Calculated properties

r²SCAN run on CaPdAs (space group P-6m2, No. 187) finished: worst-axis ρ0λ = 20.7 ×10⁻¹⁶ Ω m²
r2SCAN+rVV10 run on NdYbSe3 (space group Cmcm, No. 63) finished: worst-axis ρ0λ = 364 ×10⁻¹⁶ Ω m²